* InGaZnO4 (amorphous, quench rate = 3 K/ps), Ga atom (bonded to 4 O; 3.92 Å from the defect) at an O vacancy (charge 0; the missing O was bonded to 1 Ga and 2 Zn; nearest metals Zn at 1.5 Å, Ga at 1.7 Å, Zn at 1.9 Å, Zn at 3.2 Å and Zn at 3.5 Å): HSE06 on r2SCAN geometries (remark: such values missed their lab check; a learned potential made the glass) ⁷¹Ga quadrupolar coupling constant C_Q -14.7 MHz